With HSE06-D3(BJ)//r²SCAN+rVV10, we obtain for a neutral In atom on Si's site in clean Si(001)-2×1 surface, top layer P (2.36 nm² surface cell) (remark: r2SCAN+rVV10 missed its lab check; includes a rearrangement of the surface; its electronic state is in doubt) an E_seg(9→3, under a dimer row), negative if favourable of 0.20 eV.

Calculations on a neutral Bi atom on Si's site in clean Si(001)-2×1, with its top two layers of Ge (2.36 nm² cell) with r²SCAN+rVV10 (remark: this method missed its lab check; includes a rearrangement of the surface; may include the trapping of the dopant's carrier; the reference's carrier lies at the surface, so it depends on that one's depth) yield an energy change on moving the atom from the ninth to the third layer, beneath a dimer row of -0.59 eV.